Computed values

r2SCAN+rVV10 gives BaYAgTe₃ [Cmcm, #63] (300 K) an intragranular κ_lat along the a axis (grain size 100 nm) of 1.5 W/m-K, an intragrain lattice thermal conductivity along b for a grain size of 100 nm of 0.62 W/m-K and a c-axis lattice thermal conductivity of a single 100 nm grain of 1.1 W/m-K.

DFT-r2SCAN gives BaPdWO6 [P312] (at 600 K) an intragranular κ_lat along the a axis (grain size 100 nm) of 2.0 W/m-K, an intragrain lattice thermal conductivity along b for a grain size of 100 nm of 2.0 W/m-K and a c-axis lattice thermal conductivity of a single 100 nm grain of 1.2 W/m-K.

DFT-r2SCAN gives PdP₂O₆ [Pmna, #53] (300 K) an intragranular κ_lat along the a axis (grain size 100 nm) of 6.9 W/m-K, an intragrain lattice thermal conductivity along b for a grain size of 100 nm of 13 W/m-K and a c-axis lattice thermal conductivity of a single 100 nm grain of 7.7 W/m-K.

r2SCAN+U predicts that FeTaO₄ [Pbcn, #60] (600 K) has an intragranular κ_lat along the a axis (grain size 100 nm) of 2.6 W/m-K, an intragrain lattice thermal conductivity along b for a grain size of 100 nm of 2.9 W/m-K and a c-axis lattice thermal conductivity of a single 100 nm grain of 3.1 W/m-K.

DFT-r2SCAN gives Sc(TeO₃)F [Pnna, #52] (600 K) an intragranular κ_lat along the a axis (grain size 100 nm) of 1.6 W/m-K, an intragrain lattice thermal conductivity along b for a grain size of 100 nm of 1.4 W/m-K and a c-axis lattice thermal conductivity of a single 100 nm grain of 1.8 W/m-K.

DFT-r2SCAN predicts that Ca₂GaAlO₅ [Ima2, #46] (600 K) has an intragranular κ_lat along the a axis (grain size 100 nm) of 2.7 W/m-K, an intragrain lattice thermal conductivity along b for a grain size of 100 nm of 2.7 W/m-K and a c-axis lattice thermal conductivity of a single 100 nm grain of 2.8 W/m-K.

r2SCAN+U predicts that MgInCrO₄ [P4₁22, #91] (300 K) has an intragranular κ_lat along the a axis (grain size 100 nm) of 7.1 W/m-K, an intragrain lattice thermal conductivity along b for a grain size of 100 nm of 7.1 W/m-K and a c-axis lattice thermal conductivity of a single 100 nm grain of 7.6 W/m-K.

r2SCAN+U predicts that orthorhombic NdMnO₃ (600 K) has an intragranular κ_lat along the a axis (grain size 100 nm) of 2.4 W/m-K, an intragrain lattice thermal conductivity along b for a grain size of 100 nm of 3.5 W/m-K and a c-axis lattice thermal conductivity of a single 100 nm grain of 2.6 W/m-K.